* LaIrSi3 (I4mm), -1% biaxial strain in the (001) plane: DFT (r2SCAN) density of states within about 0.2 eV of the Fermi level 0.296 states/eV per atom, energy relative to the unstrained cell 2.696 meV/atom, mean in-plane stress, positive in tension -2.409 GPa
* Pb2NbTiO6 (P4/mmm), +1.2% biaxial strain in the (110) plane: DFT-LDA (remark: doubtful: the k-mesh, or the interpolation on it, may be too coarse) density of states within about 0.2 eV of the Fermi level 0.231 states/eV per atom
* AuS (F-43m): DFT (PBE) density of states within about 0.2 eV of the Fermi level 0.761 states/eV per atom, mean Fermi velocity 5.575 10⁵ m/s, shear modulus (Hill average) 4.07 GPa, Young's modulus (Hill average) 11.96 GPa, Poisson's ratio (Hill average) 0.471, longitudinal speed of sound in a polycrystal 2.976 km/s
* AuTe2I (Pmma), +4.5% shear strain between [010] and [100]: r2SCAN+rVV10 (remark: doubtful) density of states within about 0.2 eV of the Fermi level 0.103 states/eV per atom
* PdRuCo8 (P2/m), -3% biaxial strain in the (010) plane, other dimensions held: DFT (r2SCAN) density of states within about 0.2 eV of the Fermi level 0.811 states/eV per atom, spin polarisation near the Fermi level -56.92 %, largest spin moment on one atom 1.974 μB
* La2PtAlSi2 (Imm2): revPBE density of states within about 0.2 eV of the Fermi level 0.632 states/eV per atom
* ThSi (P63/mmc), +3% uniaxial strain along [0001]: DFT (r2SCAN) density of states within about 0.2 eV of the Fermi level 0.167 states/eV per atom, mean Fermi velocity 3.383 10⁵ m/s, energy relative to the unstrained cell 15.75 meV/atom, uniaxial stress, positive in tension 4.771 GPa
* HfSe2 (P63/mmc): SCAN (remark: doubtful) density of states within about 0.2 eV of the Fermi level 0.077 states/eV per atom